Simulation summary

With CCSD(T)//ωB97X-D3(BJ), we obtain for the gas-phase dissociative ionization e⁻ + IrH(CO)2 → Ir(CO)2⁺ + H + 2 e⁻ (remark: not checked against measurements; a ground state's spin is unsure) a thermodynamic energy threshold E_thr at 0 K of 11.28 eV.

With r2SCAN-D4//ωB97X-D3(BJ), we obtain for the gas-phase dissociative electron attachment e⁻ + Ni(EtCp)F → NiF⁻ + EtCp (remark: not checked against measurements; a ground state's spin is unsure) a thermodynamic energy threshold E_thr at 0 K of 2.22 eV.

Calculations on the gas-phase dissociative ionization e⁻ + CoCp(CO)(NH3) → Co(CO)(NH3)⁺ + Cp + 2 e⁻ with B2GP-PLYP-D3(BJ)//ωB97X-D3(BJ) (remark: not checked against measurements; a ground state's spin is unsure; spin-contaminated) yield a thermodynamic energy threshold E_thr at 0 K of 8.05 eV.

Calculations on F⁺ fragment ion production via e⁻ + InFBr2 → InBr2 + F⁺ + 2e⁻ in the gas phase with ωB97M-V//ωB97X-D3(BJ) (remark: not checked against measurements) yield a thermodynamic energy threshold E_thr at 0 K of 21.90 eV.

With PBE0-D3(BJ)//ωB97X-D3(BJ), we obtain for the gas-phase dissociative ionization e⁻ + MoCp2F2 → MoCpF2 + Cp⁺ + 2 e⁻ (remark: not checked against measurements; a ground state's spin is unsure) a thermodynamic energy threshold E_thr at 0 K of 10.63 eV.

Calculations on the gas-phase dissociative ionization e⁻ + Zr(OMe)4(CO) → Zr(OMe)3(CO)⁺ + OCH3 + 2 e⁻ with r2SCAN-D4//ωB97X-D3(BJ) (remark: not checked against measurements) yield a thermodynamic energy threshold E_thr at 0 K of 9.61 eV.

Calculations on the gas-phase dissociative ionization e⁻ + SeH(vinyl) → SeH⁺ + C2H3 + 2 e⁻ with ωB97M-V//ωB97X-D3(BJ) (remark: not checked against measurements) yield a thermodynamic energy threshold E_thr at 0 K of 12.83 eV.

Calculations on the gas-phase electron-impact dissociative ionization e + AlCl3(NH3) → AlCl3⁺ + NH3 + 2e with CCSD(T)//ωB97X-D3(BJ) (remark: not checked against measurements) yield a thermodynamic energy threshold E_thr at 0 K of 13.11 eV.

With B2GP-PLYP-D3(BJ)//ωB97X-D3(BJ), we obtain for the gas-phase dissociative electron attachment e⁻ + BCl2(NMe2) → BCl2⁻ + NMe2 (remark: not checked against measurements) a thermodynamic energy threshold E_thr at 0 K of 4.12 eV.

Calculations on the gas-phase dissociative ionization e⁻ + FeCl(CO)4 → Fe(CO)4 + Cl⁺ + 2 e⁻ with ωB97M-V//ωB97X-D3(BJ) (remark: not checked against measurements; a ground state's spin is unsure) yield a thermodynamic energy threshold E_thr at 0 K of 16.23 eV.

With PBE0-D3(BJ)//ωB97X-D3(BJ), we obtain for the gas-phase dissociative electron attachment e⁻ + SiMe3(OH) → SiMe3⁻ + OH (remark: not checked against measurements) a thermodynamic energy threshold E_thr at 0 K of 4.63 eV.

Calculations on Ir–F bond scission on electron attachment to gas-phase IrF giving Ir⁻ and neutral F with PBE0-D3(BJ)//ωB97X-D3(BJ) (remark: not checked against measurements; includes a large, rough spin-orbit shift) yield a thermodynamic energy threshold E_thr at 0 K of 2.53 eV.

Calculations on the electron-induced dipolar dissociation of gaseous InH2(OH) into H⁻ and InH(OH)⁺ with r2SCAN-D4//ωB97X-D3(BJ) (remark: not checked against measurements) yield a thermodynamic energy threshold E_thr at 0 K of 9.34 eV.

Calculations on the gas-phase ion-pair formation e⁻ + Et2O → OEt⁻ + C2H5⁺ + e⁻ (parent molecule: diethyl ether) with CCSD(T)//ωB97X-D3(BJ) (remark: not checked against measurements) yield a thermodynamic energy threshold E_thr at 0 K of 10.05 eV.

Calculations on the gas-phase ion-pair formation e⁻ + SiHMe(OEt)2 → SiHMe(OEt)⁺ + OEt⁻ + e⁻ with r2SCAN-D4//ωB97X-D3(BJ) (remark: not checked against measurements) yield a thermodynamic energy threshold E_thr at 0 K of 9.69 eV.

With ωB97M-V//ωB97X-D3(BJ), we obtain for the gas-phase ion-pair formation e⁻ + SnH2(OH) → SnH2⁺ (as loosely held pieces) + OH⁻ + e⁻ (remark: not checked against measurements) a thermodynamic energy threshold E_thr at 0 K of 8.73 eV.